crystal; symmetry; system; method; mean N–Ge distance over 3 neighbors of the defect N atom in a 64-site cell with one k-point [Å]; mean S–Ge distance over 3 neighbors of the defect S atom in a 64-site cell with one k-point [Å]; total magnetic moment (spin contribution) [μB]
diamond-cubic Ge; Fd-3m; N on Ge's site next to S on Ge's site, at the measured lattice, charge +1, C3v symmetry; DFT-r2SCAN; 1.949; 2.405; 0